First-principles data

When a pair made of substitutional Ge and substitutional Zn in c-Si (charge +1, spin 3/2, about C3v symmetry, nucleus: Si with 4 Si at 2.36 Å, 5.95 Å from the atom with the most spin, mean of 6 alike) is calculated with DD-PBE0 on HSE06 geometries (remark: the ground state is unsure; probably depends on the cell's size; sensitive to the k-mesh; the isotropic part lacks core polarization), the ²⁹Si isotropic hf coupling (Axx + Ayy + Azz)/3 is -2.19 MHz and the ²⁹Si dipolar hyperfine coupling T (A∥ = a_iso + 2T) is -1.44 MHz.